Simulation summary

[PBEsol] Ge: the Ge(001) surface with 3 O and 1 P added, structure 981a0e: energy from the start = -0.50 eV
[DFT-r2SCAN] Si: the Si(001) surface with 2 Ge, 1 Sb and 1 Si added, structure 24cbec: energy from the start = -1.99 eV
[PBEsol] Al2O3: α-Al2O3 with 3 H added, in charge state +1, structure b10630: energy from the start = 1.05 eV
[PBEsol] HfO2: polar orthorhombic HfO2 with 1 N and 3 H added, and 1 O removed, in charge state −1, structure 04c389: energy from the start = -0.34 eV
[DFT-r2SCAN] Cu: the Cu(111) surface with 1 Cu, 2 O and 1 S added, structure e35e62: energy from the start = -1.74 eV
[DFT-r2SCAN] GaN: GaN with 1 C, 1 Si and 2 H added, and 1 Ga removed, in charge state +2, structure f59906: energy from the start = -4.56 eV
[PBEsol] SiC: 4H-SiC with 2 C added and 1 Si removed, structure be7b9d: energy from the start = -3.75 eV
[PBEsol] MoS2: monolayer MoS2 with 1 Mo and 3 Si added, structure 8c26a5: energy from the start = 3.87 eV